First-principles data

anatase polymorph of TiO2 with substitution of 1 Ti by B and 1 O by F in every 16 formula units, lowest-energy configuration found, zero stress by HSE06 on r2SCAN+rVV10 geometries (remark: the same calculation in r2SCAN+rVV10 missed its lab check; the rutile cell can't hold a distortion that may lower it; these methods wrongly put other TiO2 phases below rutile) -> energy relative to the rutile phase -55.7 meV per formula unit